crystal & space group & case & functional & remark & formation energy [eV] \\
\hline
NbMoAg2Al4 & Pmm2 & neutral Mo-on-Al antisite (site 4 of 4), 32-atom cell, from the pure elements & r2SCAN+SOC & doubtful: it includes the strain energy of another functional's geometry & 0.42 \\
Ba1 Bi1 Cu1 Te3 & P-1 & neutral copper antisite on the bismuth site, 36-atom cell, from the pure elements & HSE & doubtful: it includes the strain energy of another functional's geometry & 1.70 \\